DFT results

Formula, Symmetry, Case, Functional, Result
Hf2IrSi2, Immm, "(100) facet, 5.6 Å film", r2SCAN meta-GGA, work function Φ 4.38 eV
YRhH6, R-3m, "Hf-on-Y substitution (Hf_Y), 1 in 8", DFT (PBEsol), computed maximum gap around the Fermi energy 0.628 eV; computed HOMO-LUMO gap 0.000 eV
Y3Sc5N8, Cm, "S-on-N substitution (S_N) (site 4 of 8), 1 in 16", HSE06 hybrid DFT, computed maximum gap around the Fermi energy 0.882 eV; computed HOMO-LUMO gap 0.000 eV
Nb2MnPd, P4/mmm, "(110) facet, 4.1 Å film", PET-OMat-S (machine-learned potential), γ_surf 1.84 J m-2
Zr4CoNi, I422, "(100) facet, 6.3 Å film", r2SCAN meta-GGA, mean nearest-neighbor separation 2.538 Å; z_max − z_min of the slab's atomic positions 4.957 Å; shortest interatomic contact 2.431 Å
Al2BP3, -, "(100) film, about 7 Å thick (on the ordered crystal's own axes), with As for the outermost P", TASK, electron affinity χ 4.35 eV
Ti2Ga, I4/mmm, "Zr-on-Ti substitution (Zr_Ti), 1 in 18", MACE-MPA-0 (machine-learned potential), substitution energy 0.21 eV
In5AlP6, Pmm2, "Hg substituting for In (site 2 of 3), 1 in 10", SevenNet-0 (machine-learned potential), substitution energy 0.93 eV
Ge4S6TeSe, -, sheet, HSE06 hybrid DFT, computed energy gap 0.00 eV
Pb3CdS4, Imm2, -, SG4, reciprocal of the direction-averaged inverse hole effective mass 0.287 m_e
BaMgO2, Pnma, "(001) surface, 18.0 Å film", HSE06 hybrid DFT, computed minimum vertical band gap 4.344 eV
TaSi2, P3_112, "Ru-on-Si substitution (Ru_Si), 1 in 18", r2SCAN+SOC, substitution energy 1.56 eV